{"formula": "alpha-W", "case": "(110) face, thickness t = 4.5 Å", "xc": "LDA", "density of states within about 0.2 eV of the Fermi energy [states/eV per atom]": 0.975}
{"formula": "NbSnS2Se2", "sg": "P2/m", "case": "sheet, 2 layers", "xc": "LDA", "remark": "doubtful: the cells may differ in a second way, such as a distortion that only some of them made, so their differences needn't come from the stated change", "density of states within about 0.2 eV of the Fermi energy [states/eV per atom]": 0.423}
{"formula": "B31 RhGe", "case": "(001) face, thickness t = 6.5 Å", "xc": "vdW-DF-cx", "remark": "doubtful", "density of states within about 0.2 eV of the Fermi energy [states/eV per atom]": 0.331}
{"formula": "Cr1 Fe2", "sg": "Fmmm", "case": "(001) face, thickness t = 5.9 Å", "xc": "GGA-PBEsol", "remark": "not the ground state", "density of states within about 0.2 eV of the Fermi energy [states/eV per atom]": 1.222, "spin polarisation near the Fermi level [%]": -0.51, "maximum local spin moment [Bohr magnetons]": 1.937}
{"formula": "karelianite (V2O3)", "case": "(0001) face, thickness t = 4.7 Å", "xc": "GGA-PBEsol", "density of states within about 0.2 eV of the Fermi energy [states/eV per atom]": 0.733, "spin polarisation near the Fermi level [%]": 63.12}
{"formula": "Cu1 Ni1", "sg": "C2/m", "xc": "r2SCAN+rVV10", "remark": "doubtful", "density of states within about 0.2 eV of the Fermi energy [states/eV per atom]": 0.990}
{"formula": "Ag1 Cu1 Sn1", "sg": "I4/mmm", "case": "(001) face, thickness t = 18.9 Å", "xc": "r²SCAN", "density of states within about 0.2 eV of the Fermi energy [states/eV per atom]": 0.301}
{"formula": "Co", "sg": "Fm-3m", "case": "(001) surface, 8.8 Å film", "xc": "revPBE", "density of states within about 0.2 eV of the Fermi energy [states/eV per atom]": 1.175, "spin polarisation near the Fermi level [%]": -74.52, "maximum local spin moment [Bohr magnetons]": 1.873}
{"formula": "Ag1 Ti2", "sg": "I4/mmm", "xc": "LDA (VWN)", "density of states within about 0.2 eV of the Fermi energy [states/eV per atom]": 0.738, "avg. Fermi velocity v_F [10⁵ m/s]": 3.303}
{"formula": "Pt1 Sn4", "sg": "Ccce", "case": "(001) face, thickness t = 12.8 Å", "xc": "rev-vdW-DF2", "density of states within about 0.2 eV of the Fermi energy [states/eV per atom]": 0.470}
{"formula": "LiLu2Pt", "sg": "Fm-3m", "xc": "r²SCAN", "density of states within about 0.2 eV of the Fermi energy [states/eV per atom]": 0.701, "avg. Fermi velocity v_F [10⁵ m/s]": 3.173}
{"formula": "Co1 Rh1", "sg": "Pmmn", "case": "(100) face, thickness t = 6.5 Å", "xc": "r²SCAN", "density of states within about 0.2 eV of the Fermi energy [states/eV per atom]": 0.836, "spin polarisation near the Fermi level [%]": -35.12, "maximum local spin moment [Bohr magnetons]": 2.182}
{"formula": "NiAs-type SnCu", "sg": "P63/mmc", "xc": "WC", "density of states within about 0.2 eV of the Fermi energy [states/eV per atom]": 0.315, "avg. Fermi velocity v_F [10⁵ m/s]": 11.91}
{"formula": "Pt2GeSi", "sg": "Pmc21", "case": "(010) surface, 6.1 Å film", "xc": "GGA-PBE", "density of states within about 0.2 eV of the Fermi energy [states/eV per atom]": 0.544}
{"formula": "C49 TiSi2", "sg": "Cmcm", "case": "(100) surface, 5.3 Å film", "xc": "GGA-PBE", "density of states within about 0.2 eV of the Fermi energy [states/eV per atom]": 0.934}
{"formula": "Pt1 Si2 Ti1", "sg": "Pmn21", "xc": "GGA-PBE", "density of states within about 0.2 eV of the Fermi energy [states/eV per atom]": 0.426}